DFT results

[hybrid DFT (HSE06)] oxygen-vacancy–hydrogen complex near the amorphous SiO2/amorphous InGaZnO4 interface (model no. 2), depth in a-SiO2 = 5.7 Å, relative to interface 1 (remark: one site in one model; the passivant doesn't stay bonded at the defect; its depth differs with its charge; not checked against measurements): passivation reaction energy (negative if exothermic) exchanging atoms with H2 molecules (Fermi level at mid-gap of amorphous InGaZnO4) = -1.53 eV
[HISS] O-deficient site (V_O) with 2 H added, close to the a-Al2O3/a-InGaZnO4 interface, depth in a-Al2O3 = 0.4 Å, relative to interface 2 (remark: one site in one model; includes a wider rearrangement of the stack; an unsure charge correction; a lower structure may be missing; the passivant doesn't stay bonded at the defect; not checked against measurements): passivation reaction energy (negative if exothermic) exchanging atoms with H2 molecules (Fermi level at mid-gap of amorphous InGaZnO4) = -3.84 eV
[DFT (r2SCAN)] O vacancy with added H near the amorphous HfO2/amorphous In3GaZn2O8 interface, depth in a-HfO2 = 0.1 Å, relative to interface 1 (remark: one site in one model; a lower structure may be missing; the passivant doesn't stay bonded at the defect; includes a wider rearrangement of the stack; not checked against measurements): passivation reaction energy (negative if exothermic) exchanging atoms with H2 molecules (Fermi level at mid-gap of amorphous In3GaZn2O8) = -1.72 eV
[DFT (r2SCAN)] a C dangling bond (backed by three Si) with added H near the interface of SiO2 on 4H-SiC(11-20), 0.9 Å into the 4H-SiC from interface 1 (remark: one site in one model; a lower structure may be missing; the same calculation in HSE06 missed its lab check): passivation reaction energy (negative if exothermic) exchanging atoms with H2 molecules (Fermi level at mid-gap of 4H-SiC) = -2.08 eV
[HISS] regular Si-Si bond with added 2 H near the interface of SiO2 on Si(001), depth in a-SiO2 = 0.2 Å, relative to interface 2 (remark: one site in one model; not checked against measurements): passivation reaction energy (negative if exothermic) exchanging atoms with H2 molecules (Fermi level at mid-gap of Si) = 0.43 eV
[HISS] Sn on Ga's site with added H near the interface of amorphous Al2O3 on amorphous InGa3Zn2O8, 0.7 Å into the amorphous InGa3Zn2O8 from interface 1 (remark: one site in one model; an unsure charge correction; not checked against measurements): passivation reaction energy (negative if exothermic) exchanging atoms with H2 molecules (Fermi level at mid-gap of amorphous InGa3Zn2O8) = -2.20 eV
[HISS] Hf_Zn-H complex near the a-HfO2/a-InGaZn4O7 interface, depth in a-InGaZn4O7 = 2.1 Å, relative to interface 1 (remark: one site in one model; not checked against measurements): passivation reaction energy (negative if exothermic) exchanging atoms with H2 molecules (Fermi level at mid-gap of amorphous InGaZn4O7) = -2.10 eV